crystal & space group & case & theory & remark & result \\
\hline
WMoGe2Si2 & P4/mmm & - & HSE12s+SOC & - & DOS near EF (about ±0.2 eV) 0.060 states/eV per atom \\
TaAu3S4 & P-43m & - & WC & doubtful: it includes the strain energy of another functional's geometry & formation enthalpy -0.34 eV atom⁻¹ \\
K2SCl4Br2 & I4/m & (101) surface, 11.3 Å film & MS1 & - & E_vac − E_CBM 3.99 eV \\
Rh4IrSr2Sb3 & P-4m2 & neutral iridium-on-antimony antisite defect (4-fold site), 30-atom simulation cell & DFT-r2SCAN & - & DOS near EF (about ±0.4 eV) 0.745 states/eV per atom \\